First-principles data

Q: What does r2SCAN+rVV10 give for the (110) facet of AgVP$_2$S$_6$ (P2/c, no. 13) (outermost layer a half layer of S, subsurface S, Ag, P, a half layer of S and S)?
A: The direction-averaged surface stress (tensile positive) is 0.1 N/m.

Q: What does r2SCAN+rVV10 give for the (001) facet of ordered In$_{0.5}$Ga$_{0.5}$As (I$\bar{4}$2d, no. 122) (outermost layer a half layer of As, subsurface InGa)?
A: The direction-averaged surface stress (tensile positive) is 1.1 N/m.

Q: What does DFT-r2SCAN give for the (010) facet of K$_3$NpO$_4$(OH)$_2$·2H$_2$O (P2$_1$/c, no. 14) (outermost layer H, subsurface KO)?
A: The direction-averaged surface stress (tensile positive) is 0.3 N/m.

Q: What does DFT-r2SCAN give for the (10-110) surface of Ti5CN4 (R-3m) (ending in Ti5CN4 over Ti5CN4)?
A: The direction-averaged surface stress (tensile positive) is 4.2 N/m.